Computed values

ωB97M-V//ωB97X-D3(BJ) run on gaseous BH3(AsH3), name: (arsine)trihydridoboron finished: arsenic 4p content of the orbital containing the added electron in the fragmented negative ion = 71 %, boron 2p content of the orbital containing the added electron in the fragmented negative ion = 14 %, hydrogen 1s content of the orbital containing the added electron in the fragmented negative ion = 12 %, spatial extent (rms radius) of the excess-electron orbital in the fragmented anion = 2.1 Å
ωB97M-V//ωB97X-D3(BJ) run on gaseous GaH3(AsH3), name: (arsine)trihydridogallium finished: arsenic 4p content of the orbital containing the added electron in the fragmented negative ion = 65 %, hydrogen 1s content of the orbital containing the added electron in the fragmented negative ion = 18 %, gallium 4p content of the orbital containing the added electron in the fragmented negative ion = 13 %, spatial extent (rms radius) of the excess-electron orbital in the fragmented anion = 2.3 Å